{"formula": "Mo(CO)3 adsorbed on the Mo (321) facet", "xc": "rev-vdW-DF2", "nearest-neighbour distance from adsorbate Mo to surface Mo [angstrom]": 2.58, "shortest C-Mo distance (adsorbate C, surface Mo) [angstrom]": 2.17, "shortest O-Mo distance (adsorbate O, surface Mo) [angstrom]": 2.11, "longest intra-adsorbate Mo-C bond length [angstrom]": 2.20, "longest intra-adsorbate C-O bond length [angstrom]": 1.41}